Computed values

At the DFT (PBEsol) level, La2NCl (space group R-3m, No. 166) (at the lattice parameters of La2CCl) shows an electron-phonon resistivity at 300 K of 39 μΩ-cm.
At the PET-OMAD-S (machine-learned potential) level, Ca4MgTe5 (space group R-3m, No. 166) shows a G_H of 25.83 GPa, a Young's modulus (Voigt–Reuss–Hill average) of 63.76 GPa, an elastic stiffness constant C11 of 70.76 GPa, an elastic stiffness constant C12 of 20.77 GPa, an elastic stiffness constant C13 of 26.86 GPa and an elastic stiffness constant C33 of 69.58 GPa.
At the Stillinger-Weber (force field) level, Zn4SSeTe2 (space group Cm, No. 8) (uniaxial strain ε = +3% along [010]) shows a cell volume per atom of 25 Å^3/atom.
At the r²SCAN+rVV10 level, Mg3Cd3Zn4Sn2 (space group I4/mmm) shows a cell volume per atom of 20 Å^3/atom.
At the BEEF-vdW level, inverse Heusler Fe2CoGa (remark: without LO-TO splitting) shows an ω_max(Γ) of 261 cm^-1.
At the hybrid DFT (HSE06) level, LaAlTe2 (space group Pm) shows a formation energy per atom of -1.3 eV per atom.
At the mBJ level, ordered InSb0.75P0.25 (space group P-43m, No. 215) shows a direction-averaged hole mass m_h (harmonic mean) of 0.080 m_0.
At the hybrid DFT (HSE06) level, TeO2 (space group Fdd2) (+2% uniaxial strain along [010], other dimensions held) shows a ⟨d_NN⟩ of 1.870 Å, a shortest bond length from O to its first coordination sphere of 1.870 Å and a largest O–ligand distance in the first coordination shell of 2.132 Å.